According to PBEsol ΔSCF on r2SCAN+rVV10 geometries, a surface Mo atom (bonded to O, H and 10 Mo, and to O of the adsorbate; 1.2 Å below the adsorbate-free surface's top heavy atom) beside the adsorbed product of the step H2O → OH* + H* (H2O dissociates at a bond to H) on Mo(110) with one threefold-site O atom per two top-layer Mo atoms (2×1 periodicity) (coverage 0.89 × 10¹⁴ cm⁻²) (remark: the product may have lower forms) has a Mo 3d5/2 core-level binding energy relative to E_F (calibrated against one experimental peak) of 228.24 eV and an E_B(Mo 3d5/2) − E_B(substrate Mo 3d5/2) of 0.35 eV.